alpha-tungsten disilicide, under uniaxial strain of -1.2% in the [110] direction / LAK / theoretical band gap Eg: 0.00 eV; vs observed: WSi2 (hexagonal, P6222): band gap 0.4 eV (film, thermal gap from intrinsic region above 800 K, metastable phase, sheet resistivity vs temperature)